Formula & Space group & System & Theory & Remark & Result \\
\hline
Ni at the symmetric Σ9 (114)[1-10] tilt GB in Mo (bcc) & - & substituting for Mo, 2.37 solute atoms per nm² & LAK + Landauer transport & the same calculation in r2SCAN missed its lab check on pure metals' clean boundaries; may not be converged & specific resistance added to the clean boundary's -0.026 fΩ m²; specific resistance 0.930 fΩ m²; mean electron reflection probability 52.4 %; Landauer conductance per area 0.5637 ×10¹⁵ S/m² \\
gaseous SiHClI⁺ & - & cation of: chloroiodosilyl radical & ωB97M-V//ωB97X-D3(BJ) & - & ground-state spin multiplicity 1 \\
wurtzite GaN & P63mc & As on Ga's site, charge +2, no free-carrier scattering, 1e20 defects/cm³, averaged over directions & PBEsol (partly with r²SCAN force constants) + T-matrix and Boltzmann transport & the same calculation in r2SCAN missed its lab check on dopants that give free carriers; the defect's scattering is probably a little low & lattice thermal conductivity at 200 K 277 W/(m K); lattice thermal conductivity at 400 K 123 W/(m K); lattice thermal conductivity at 600 K 80.4 W/(m K) \\
AsGa & F-43m & Cu_i at the Ga-terminated core of the 90° Shockley partial, Burgers vector 1/6⟨112⟩, line along ⟨110⟩, glide plane (111), core structure: glide set, with the double-period reconstruction, one defect per 16.0 Å of line & r²SCAN & - & distance from Cu to its nearest atom (in the bulk, charge +1) 2.49 Å; Löwdin charge of Cu (in the bulk, charge +1) 0.84 e \\
Si30C10O55H30 model of organosilicate glass (SiCOH) with a methyl-to-silicon ratio of 1:3 & - & one H2O molecule, at one cell's bottleneck, in a ring of 10 Si and 10 O atoms, centred 2.58 Å from the nearest atom of the undisturbed glass, closest contact H to O 1.86 Å & transition-state theory on r²SCAN+rVV10 & not checked against measurements; the glass is a bond-switching model; may hold only below about 10^4 Pa; uncertain by an order of magnitude or more; a real film may be far more permeable & log10 of the permeability in mol/(m s Pa) (that cell's, dilute gas, 25 °C) -15.5 \\
the gas-phase reaction Hf(CH3O)3Cp + HOSiH2OSiH2OH → Hf(OSiH2OSiH2OH)(CH3O)3 + CpH & - & second reactant: a molecular model of a pair of neighbouring silanols; surface modeled: silica & transition-state theory with Eckart tunneling on ωB97M-V//ωB97X-D3(BJ) & not checked against measurements; a proton relay through the neighboring OH wasn't searched, and can be far lower; another of the model's groups binds in the highest saddle, which may lie too low & log10 of the reaction probability per collision (100 °C, high-pressure limit) -7.0; log10 of the reaction probability per collision (200 °C, high-pressure limit) -7.2; log10 of the reaction probability per collision (300 °C, high-pressure limit) -7.2; log10 of the reaction probability per collision (400 °C, high-pressure limit) -7.2 \\
Cu & Fm-3m & Pd on Cu's site at the extrinsic stacking fault on (111) & r²SCAN & this method missed its lab check & change in the fault energy per 1% of sites (estimated for a dilute random solution) 1.0 mJ/m² \\
amorphous 1:1:2 indium-gallium-zinc oxide & - & O atom (bonded to 1 In, 1 Ga and 2 Zn; 3.13 Å from the defect) at interstitial H (charge +1; as a hydroxyl; nearest metals Zn at 2.3 Å, Ga at 2.4 Å, Ga at 2.7 Å, Zn at 2.9 Å and Zn at 3.1 Å) & HSE06 on r²SCAN geometries & such values missed their lab check; a learned potential made the glass; includes a lasting rearrangement of the glass & quadrupole coupling C_Q of ¹⁷O -2.38 MHz \\
Al–O bond cleavage by HCl in the aluminum silicate cluster model Al(OH)2(H2O)-OSi(OH)3 in aqueous solution & - & 3 further explicit waters, etchant at 1 mol/L, its parts already together, a path on which the metal first binds the new group & DLPNO-CCSD(T)/CBS//B3LYP-D4 plus ωB97M-V/SMD solvation & this method missed its lab check; includes the metal's uptake of water; the metal may hold too few waters; forms with a further bridge, which can be much lower, were left out & Gibbs energy of the product complex relative to the separated reactants (25 °C) -9.6 kJ/mol \\
regular B-N bond near the interface of h-BN on monolayer MoS2 & - & 1.8 Å into the h-BN from interface 1, total charge 0, reaction: among the atoms of B-N + H2, a step that breaks H-H and forms B-H and N-H & r²SCAN+rVV10 & one path at one site in one model; an end point may not be fully relaxed; may include a change elsewhere in the stack; not checked against measurements & energy of the initial state relative to the neutral site alone and H2 in the gas 0.86 eV; energy of the final state relative to the neutral site alone and H2 in the gas 2.11 eV \\
cubic Sc2O3 & Ia-3 & Ga on Sc's site, on the 8a site with 6 O neighbours at a mean 2.12 Å & r²SCAN with HSE06 band edges & a lower state may be missing; the host's gap may be too narrow & transition level above valence band (0/-2) 5.29 eV; transition level below conduction band (0/-2) 0.40 eV \\
Ir & Fm-3m & S on Ir's site at the coherent twin boundary on (111) & PBEsol on r²SCAN geometries & not checked against measurements; a lower structure may be missing & segregation energy (on the site nearest the fault plane, negative if bound) -0.190 eV \\